## Cs2HgTe (space group Fm-3m)
DFT (PBE) results
mass density: 5.21 g/cm^3
decomposition energy (negative if stable): 5 meV/atom
cohesive energy Ec: 1.79 eV per atom

## molybdenum ditelluride (MoTe2) (space group P6_3/mmc)
hybrid DFT (HSE06) results
calculated bandgap: 1.34 eV
measured: MoTe2 (2H, P63/mmc): band gap 1.0 eV (bulk, indirect)

## Sr2ReTcO6 (space group I4/m)
DFT (r2SCAN) results
mass density: 7.42 g/cm^3
decomposition energy (negative if stable): 26 meV/atom
cohesive energy Ec: 5.82 eV per atom

## KCr2O4 (space group P2_1/m)
DFT (r2SCAN) results
atomic volume: 13.2 Å³ per atom